Calculated properties

r²SCAN+rVV10 run on glassy Al3O3N, reaction Al-O + HCl → Al-Cl + H-O of one molecule with one Al-O bond, one site picked for a low-lying product, d(Al–O) = 1.7 Å, ∠Al–O–Al = 166°, attacked Al bound to 4 O, leaving O to 2 Al (remark: a learned potential made the glass; other bonds change too; the molecule falls apart with no barrier; the attacked bond doesn't fully break) finished: ZPE(products) − ZPE(free reactant molecule) − ZPE(empty glass) = 0.17 eV
r²SCAN+rVV10 run on (110) diamond surface with H coverage, reaction H* + H* → H2(g) (recombinative desorption) at two bonded surface atoms (C-H and C-H), surface supercell of 1.07 nm² finished: ΔZPE of reaction (to separated products) = -0.44 eV
r²SCAN+rVV10 run on Si(111) whose top-layer Si atoms each carry one H, etch step (*Si)SiHF2 + H(g) → *Si• + SiH2F2(g) (H• breaking the last Si-Si back bond), cell area 1.15 nm² finished: ΔZPE of reaction (separated reactants → separated products) = 0.20 eV
r²SCAN+rVV10 run on hydroxylated (010) surface of β-Ga2O3, with terminal and bridging OH at 5.8 and 5.8 nm⁻² respectively, etch step *Ga + *OH + HF(g) + NH3(g) → *Ga-F + H2O(g) + NH3(g) (HF turning OH into H2O, with NH3 as the proton's relay), in-plane cell area of 1.37 nm² finished: ΔZPE of reaction (isolated reactants to isolated products) = 0.01 eV
r²SCAN+rVV10 run on mono-F-terminated Ge(100)-(2×1) (one F bonded to each dimer atom), etch step (*Ge)2(*GeF)GeF + F(g) → (*Ge)2GeF2 + *GeF• (F• breaking the Ge-Ge dimer bond), cell area 1.28 nm² finished: reaction ZPE change, ΔZPE_rxn (product minus separated reactants) = 0.04 eV
r²SCAN+rVV10 run on glassy Si4O5N2, reaction Si-N + HCl → Si-Cl + H-N of one molecule with one Si-N bond, for a single 1.75 Å bond selected for its low transition-state energy, attacked Si coordinated by 2 O and 2 N, leaving N by 3 Si at 115° and 129° to that bond (remark: a learned potential made the glass; the attacked bond doesn't fully break) finished: ZPE(products) − ZPE(free reactant molecule) − ZPE(empty glass) = 0.16 eV
r²SCAN+rVV10 run on amorphous La2Si2O7, reaction La-O + HCl → La-Cl + H-O of one molecule with one La-O bond, at one 2.46 Å bond picked as typical, with the attacked La bonded to 6 O, and the leaving O to 1 Si and 2 La at angles of 120° and 132° to the bond (remark: a learned potential made the glass; other bonds change too; the molecule falls apart with no barrier) finished: ZPE(products) − ZPE(free reactant molecule) − ZPE(empty glass) = 0.17 eV
r²SCAN+rVV10 run on α-cristobalite SiO2(101) with 4.9 single silanols per nm², reaction O-SiH3* + OH → O-SiH2* + H2O (hydrogen abstraction by a radical; following O-H* + SiH3(NiPr2) → O-SiH3* + HNiPr2; the grafted Si is bonded to one O of the surface), 1.63 nm² cell finished: ΔZPE (separated reactants → separated products) = 0.07 eV